DFT results

An In atom (bonded to 5 O at 2.08 to 2.30 Å) in glassy InGaZnO4 (defect-free, quenched sample 8) was studied in r2SCAN with semicore states (remark: such values missed their lab check, which had only other elements; a learned potential made the glass; the sign means little, as η is near 1), where its C_Q(¹¹⁵In) equals -244 MHz.